First-principles data

r2SCAN+rVV10 predicts that C11H10N2O5S (P-1) has a conduction-band density-of-states effective mass of 6.8 m₀, a CB effective density of states at 300 K of 4.4e+20 cm⁻³, an energy offset of the second conduction band from the first of 0.03 eV, a valence-band hole effective mass of 12 m₀, a hole density-of-states effective mass of 9.9 m₀ and a hole effective density of states (Nv) at 300 K of 7.8e+20 cm⁻³.